{"formula": "InGa2AsSb2", "sg": "P3m1", "case": "-4.5% biaxial strain in the (10-10) plane, other dimensions held", "xc": "MACE-MPA-0 (machine-learned potential)", "remark": "without LO-TO splitting", "ω_max(Γ) [cm^-1]": 235}
{"formula": "monoclinic Zn4Hg2Se4TeS", "sg": "Cm", "xc": "r²SCAN", "volumetric mass density [g cm⁻³]": 6.250, "average nearest-neighbor distance [Å]": 2.481, "lattice constant a [Å]": 15.47, "unit cell dimension b [Å]": 4.112, "length of lattice vector c [Å]": 9.908, "β (conventional cell) [deg]": 106.3}
{"formula": "Ir3Au", "sg": "Cmmm", "xc": "optB88-vdW", "mean atomic volume [Å3/atom]": 15.5}
{"formula": "orthorhombic MoPt2", "sg": "Immm", "xc": "EAM (force field)", "minimum optical phonon frequency ω_min at the Γ point (imaginary modes negative) [cm^-1]": 74.69}
{"formula": "rhombohedral Pb3SnO6", "sg": "R-3", "xc": "r²SCAN", "mean atomic volume [Å3/atom]": 14.4}
{"formula": "tetragonal O", "sg": "P4_2/mnm", "case": "at a pressure of 4.5 GPa", "xc": "DFT-LDA", "mean atomic volume [Å3/atom]": 11.2}
{"formula": "orthorhombic SnGe3", "sg": "Cmcm", "xc": "GGA-PBEsol", "remark": "without LO-TO splitting", "ω_max(Γ) [cm^-1]": 262}
{"formula": "AlNi2Cu3", "sg": "P6/mmm", "xc": "PET-OMat-S (machine-learned potential)", "elastic tensor component C44 [GPa]": 47.38, "polycrystalline Poisson's ratio ν (Hill average)": 0.324, "isotropic aggregate V_P [km/s]": 5.532, "v_t (polycrystal) [km/s]": 2.826, "elastic Debye temperature θ_D [K]": 402.3}
{"formula": "orthorhombic AgAlTeSe", "sg": "I2_12_12_1", "xc": "r²SCAN", "average high-frequency dielectric constant": 6.847, "directionally averaged long-wavelength refractive index": 2.617}
{"formula": "tetragonal NbRhNi2", "sg": "P4/mmm", "xc": "HSE", "elastic Debye temperature θ_D [K]": 490.1}
{"formula": "TaPt", "sg": "P4/nmm", "case": "+3% biaxial strain in the (100) plane, other dimensions held", "xc": "PET-OMat-S (machine-learned potential)", "minimum optical phonon frequency ω_min at the Γ point (imaginary modes negative) [cm^-1]": 85.45}
{"formula": "tetragonal Ti4NiAu", "sg": "P4/mmm", "xc": "DFT-LDA", "near-Fermi-level density of states (DOS, window half-width ≈ 0.2 eV) [states/eV per atom]": 0.661}
{"formula": "monoclinic Cu2CdGeS3Se", "sg": "Cm", "xc": "HSE", "highest phonon frequency at q = 0 for the cell used in the calculation [cm^-1]": 379.6}
{"formula": "trigonal Ti6N", "sg": "P-31m", "xc": "r²SCAN", "mean atomic volume [Å3/atom]": 15.4}
{"formula": "FeMn4", "sg": "I4/m", "xc": "GGA-PBEsol", "remark": "not the ground state; doubtful", "volumetric mass density [g cm⁻³]": 8.927, "average nearest-neighbor distance [Å]": 2.411, "lattice constant a [Å]": 5.454, "length of lattice vector c [Å]": 3.446, "mean bond length between the Mn site and its 12 nearest neighbours [Å]": 2.440}
{"formula": "PdInNiSn2", "sg": "P3m1", "xc": "r²SCAN", "remark": "without LO-TO splitting", "ω_max(Γ) [cm^-1]": 156}
{"formula": "monoclinic CdSbS2Br", "sg": "C2/m", "xc": "r2SCAN+rVV10+SOC", "formation enthalpy [eV per atom]": -0.75}
{"formula": "trigonal Tl3In5S4", "sg": "P3m1", "xc": "PET-MAD-S 1.6 (machine-learned potential)", "mean atomic volume [Å3/atom]": 27.3}
{"formula": "orthorhombic HgZn3Te4", "sg": "Amm2", "xc": "DD-RSH-CAM", "computed minimum direct band gap [eV]": 1.597}
{"formula": "orthorhombic Ga2Se3", "sg": "Pnma", "case": "constrained to the Sb2Se3 lattice", "xc": "DFT-LDA", "computed VBM–CBM gap [eV]": 0.40, "expt.": "unstrained Ga2Se3 (phase not stated): band gap 2.0 eV"}
{"formula": "B19 MoRh", "case": "[010] axis strained uniaxially by +2.4%", "xc": "BEEF-vdW", "near-Fermi-level density of states (DOS, window half-width ≈ 0.2 eV) [states/eV per atom]": 0.874, "average band velocity magnitude at E_F [10⁵ m/s]": 4.612, "σ_uniaxial (tensile > 0) [GPa]": 8.929}
{"formula": "rhombohedral Sn4GeSeTe4", "sg": "R3m", "xc": "r²SCAN", "formation enthalpy [eV per atom]": -0.23}
{"formula": "monoclinic Mg2PbHg3Se3Te3", "sg": "Cm", "xc": "PET-MAD-S 1.6 (machine-learned potential)", "mean atomic volume [Å3/atom]": 32.6}
{"formula": "Ti3Si2", "sg": "P4/mbm", "xc": "r2SCAN+SOC", "near-Fermi-level density of states (DOS, window half-width ≈ 0.2 eV) [states/eV per atom]": 0.762}